DFT results

RbGe3As3 (Pnma), S on As's site, site 4c at 0.12 0.25 0.42 by r2SCAN+rVV10 with HSE06 band edges -> transition level (+/−) above E_v 0.73 eV, transition level (+/−) below E_c 0.49 eV
Sr₂CaTi₃O₉ (Pm), missing titanium atom, direct coordinates 0.5 0.25 0.01, Wyckoff symbol 2c by HSE06 (remark: further charges may be stable) -> transition level (2+/0) above E_v 0.98 eV, transition level (2+/0) below E_c 2.73 eV, transition level (0/4−) above E_v 1.45 eV, transition level (0/4−) below E_c 2.26 eV
Bi₂AsS₂ (C2/m), hydrogen in an interstitial position by HSE06 -> donor level (+/0) above E_v 0.68 eV, donor ionization energy (+/0) 0.00 eV
sinoite (disilicon dinitride oxide), pair made of hydrogen in an interstitial position and a missing silicon atom by r2SCAN (remark: the host may rearrange around v_Si–H_i(-1)) -> double acceptor level (−/2−) above E_v 2.09 eV